Calculated properties

ordered Sn0.5Ge0.5C3 (No. 156) by PET-MAD-S 1.6 (machine-learned potential) => G_VRH 108.8 GPa, VRH-averaged elastic modulus E 276.2 GPa, C11 298.8 GPa, C12 92.28 GPa, C13 157.2 GPa, C33 466.0 GPa
Cu2GeLa2Sn (No. 187) by PBEsol => G_VRH 44.45 GPa, VRH-averaged elastic modulus E 112.2 GPa, C11 158.4 GPa, C12 58.80 GPa, C13 53.01 GPa, C33 91.20 GPa
AuBaGe2Sn (No. 107) by SevenNet-l3i5 (machine-learned potential) => G_VRH 10.23 GPa, VRH-averaged elastic modulus E 28.89 GPa, C11 67.95 GPa, C12 48.10 GPa, C13 47.66 GPa, C33 73.45 GPa
HfN6Na2Zr3 (No. 8) by MACE-MPA-0 (machine-learned potential) => G_VRH 68.31 GPa, VRH-averaged elastic modulus E 172.7 GPa, highest Gamma-point phonon wavenumber of the calculated cell 593.3 cm-1, NaHf2N3–NaZr2N3 mixing energy (P-3m1 endmembers as reference) 2.555 meV atom⁻¹, Hill-averaged Poisson ratio 0.264, polycrystalline longitudinal sound velocity 5.900 km s⁻¹
C3GeSn2 (No. 156) by MACE-MPA-0 (machine-learned potential) => G_VRH 60.57 GPa, VRH-averaged elastic modulus E 161.1 GPa, C11 237.7 GPa, C12 121.6 GPa, C13 101.1 GPa, C33 297.9 GPa
CaIn2OS3 (No. 8) by PBEsol => G_VRH 31.29 GPa, VRH-averaged elastic modulus E 79.61 GPa, Hill-averaged Poisson ratio 0.272, polycrystalline longitudinal sound velocity 4.793 km s⁻¹, polycrystalline transverse sound velocity 2.683 km s⁻¹
N2SrZr (No. 166) by PET-OMAD-S (machine-learned potential) => G_VRH 114.9 GPa, VRH-averaged elastic modulus E 275.8 GPa, C11 312.8 GPa, C12 83.10 GPa, C13 62.57 GPa, C33 337.5 GPa
GaGeLa2Si2 (No. 187) by PET-OMat-S (machine-learned potential) => G_VRH 32.16 GPa, VRH-averaged elastic modulus E 82.64 GPa, C11 96.51 GPa, C12 56.54 GPa, C13 42.57 GPa, C33 99.91 GPa